[transition-state theory on optB88-vdW//r2SCAN+rVV10 (no better than guessing on published processes)] clean Ru(0001) vs. amorphous HfO₂ with 6.7 OH/nm², initial uptake of tetrakis(dimethylamido)hafnium after the inhibitor methoxytrimethylsilane (100 Pa; a layer with a one-molecule gap in each cell wherever it stays), p_precursor = 10 Pa (remark: r2SCAN+rVV10 missed its lab check on sticking probabilities; first steps on ideal surfaces, not a film's selectivity; one patch of a glass that a learned potential made; this approach missed its lab check on selectivity; uptake on HfO2 is rough; uptake on Ru(0001) is rough): log10 of the uptake rate on Ru(0001) over that on HfO2 (150 °C) = -1.1, log10 of the uptake rate on Ru(0001) over that on HfO2 (250 °C) = -2.8